First-principles data

Crystal  System  Functional  Remark  Result
freestanding ZrO2 membrane with (001) faces and 4 cation layers, derived from the polar oIII polymorph (Pca2_1)  c-axis polarization, per 27 Å² cell: 1 extra F⁻ on the positive side, 1 F in place of O on the negative side  LDA on r2SCAN+rVV10 geometries  not checked against measurements; rough, as the bare film leaves this phase  energy change from the bare film (per pair of charges put on the faces, taking up HF and giving off H2O, negative if favorable) -2.091 eV
a free-standing (001) film of 8 cation layers cut from polar orthorhombic (Pca21) HfO2  polar axis c, with 2 × (O replaced by 2 F) on each face per 26 Å² cell, faces named by its polarization as cut  LDA on r2SCAN+rVV10 geometries  not checked against measurements; the film left that phase as it relaxed, and what it became depends on the search; rough, as the bare film leaves this phase  energy change from the bare film (per O replaced by 2 F, taking up HF and giving off H2O, negative if favorable) -2.766 eV